First-principles data

GaN (space group P63mc) doped with 2.7×10²¹ cm⁻³ In (6.25% of the Ga sublattice), r2SCAN cell size and shape kept as before doping, periodically spaced neutral dopants, local point group 3m / r2SCAN meta-GGA (remark: not checked against measurements) / average In nearest-neighbor distance: 2.081 angstrom / shortest bond length around In: 2.074 angstrom / longest In nearest-neighbor bond length: 2.102 angstrom / shift of In away from its nominal lattice site: 0.02 angstrom / average bond length of the replaced host atom before doping: 1.948 angstrom
N3Nb4 [No. 139], Re dissolved, Δμ_i ≤ 0 and vacancy E_f ≥ 0 as the only bounds on the rich limits, no limits from other compounds / r2SCAN meta-GGA (remark: this method missed its lab check) / Q (V_Nb mechanism, equilibrium, Nb-rich, from the most stable site): 5.18 eV / equilibrium activation energy Q for diffusion via Nb vacancies in the N-rich limit, measured from its lowest-energy site: 3.55 eV